SOGGA run on Zr₈Bi in I4/mmm, tetragonal finished: electronic DOS in a window of about ±0.2 eV centered on the Fermi energy = 1.137 states/eV per atom